La6As3P2Se (space group C2/m) by r²SCAN+rVV10 -> width of hyperbolic range 0.00 eV, mean interband ε2 from 800 to 2500 nm 0.95